Calculated properties

orthorhombic Bi2OF4 [Cmcm, No. 63] by r²SCAN+rVV10 => bulk modulus 105 GPa
Sc3AsS3 [Pm-3m] by r²SCAN+rVV10 => bulk modulus 93 GPa
hexagonal Ru8B3 [P63/mmc, No. 194] by r2SCAN => bulk modulus 314 GPa
monoclinic AlTaMoO6 [P21/c, No. 14] by r²SCAN+rVV10 => bulk modulus 231 GPa
orthorhombic Hf3ZrSi2 [Fmm2, No. 42] by r2SCAN => bulk modulus 144 GPa
tetragonal Zr5Al13Ge2 [I-4, No. 82] by r2SCAN => bulk modulus 110 GPa
Cs2TaVN4 [F-43m] by r2SCAN => bulk modulus 113 GPa
monoclinic CaHf15C8N8 [Pm, No. 6] by LDA => bulk modulus 268 GPa
cubic Hg2Mn2O7 [Fd-3m, No. 227] by r2SCAN => bulk modulus 184 GPa
cubic Ir3Sn7 [Im-3m, No. 229] by LDA => bulk modulus 137 GPa
orthorhombic VP2O7 [I212121, No. 24] by r²SCAN+U => bulk modulus 50 GPa
orthorhombic BaIrAs2 [Cmcm, No. 63] by PBEsol => bulk modulus 87 GPa
triclinic HgSn13Se26 [P-1, No. 2] by r²SCAN+rVV10 => bulk modulus 29 GPa
trigonal CsBa6Ru3Os2O18 [P-3m1, No. 164] by PBEsol => bulk modulus 71 GPa
Mg3CdB16 [Pm] by r²SCAN+rVV10 => bulk modulus 168 GPa
orthorhombic Sc2Ge3Cl [Cmcm, No. 63] by r²SCAN+rVV10 => bulk modulus 81 GPa
monoclinic Ca2CoAlCr2O8 [P21/c, No. 14] by r2SCAN => bulk modulus 196 GPa
orthorhombic Y4V3SiO16 [C222, No. 21] by r²SCAN+U => bulk modulus 140 GPa
rhombohedral Sr3(BO3)2 [R-3c, No. 167] by PBEsol => bulk modulus 77 GPa
Sc2SiAs [Cmcm] by r²SCAN+rVV10 => bulk modulus 97 GPa
triclinic Hg3Cd8MoS12 [P1, No. 1] by r²SCAN+rVV10 => bulk modulus 54 GPa
CsTh2Te3 [P63/mmc] by r2SCAN => bulk modulus 40 GPa
monoclinic Mo6Ni3GeN2 [C2, No. 5] by r2SCAN => bulk modulus 272 GPa
rhombohedral Cs3Pt2 [R-3, No. 148] by r²SCAN+rVV10 => bulk modulus 10 GPa